DFT results

[r²SCAN+rVV10] KMgSbTe3 (P21/m): electron effective mass m* = 0.26 m₀
[r²SCAN+rVV10] CsTlAgTe2 (C2/m): volume = 39.5 Å³/atom